Simulation summary

Q: What does GGA-PBE give for CdBe₄Au₃ (R3)?
A: The N(E) within ~0.2 eV of E_F is 0.209 states/eV per atom.

Q: What does GFN1-xTB (tight binding) give for Si₂CGe (Pmn2₁) ((001) in-plane biaxial strain of -2.25%, no out-of-plane cell relaxation)?
A: The N(E) within ~0.2 eV of E_F is 0.080 states/eV per atom, the total energy per atom referenced to zero strain is 14.65 meV/atom and the avg. in-plane stress (+ = tension) is -6.759 GPa.

Q: What does GGA-PBE give for antiperovskite Co₃GaN?
A: The N(E) within ~0.2 eV of E_F is 0.627 states/eV per atom, the near-E_F spin polarization is -24.34 % and the maximum atom-resolved spin moment is 0.786 μB.

Task: estimate the GGA-PBE result for Rb₂CdHfSe₄ (P-6m2) (+0.75% equibiaxial strain in (0001)) (remark: doubtful).
Answer: N(E) within ~0.2 eV of E_F 0.559 states/eV per atom

Task: estimate the GGA-PBEsol result for ZrMoGeSi₃ (Amm2) (under uniaxial strain of -1.5% in the [100] direction).
Answer: N(E) within ~0.2 eV of E_F 0.394 states/eV per atom, total energy per atom referenced to zero strain 3.363 meV/atom and axial stress under uniaxial loading (tensile positive) -4.630 GPa

Task: estimate the RPBE result for HfNbO₄ (P-4m2) (under uniaxial strain of +2% in the [001] direction).
Answer: N(E) within ~0.2 eV of E_F 0.662 states/eV per atom

Task: estimate the PBE+SOC result for Ge₂Si (I4/mmm).
Answer: N(E) within ~0.2 eV of E_F 0.432 states/eV per atom and average Fermi velocity 11.98 10⁵ m/s

Task: estimate the GGA-PBE result for MoP (P-6m2) (+0.8% uniaxial strain along [0001]).
Answer: N(E) within ~0.2 eV of E_F 0.402 states/eV per atom, average Fermi velocity 6.070 10⁵ m/s, total energy per atom referenced to zero strain 1.059 meV/atom and axial stress under uniaxial loading (tensile positive) 3.042 GPa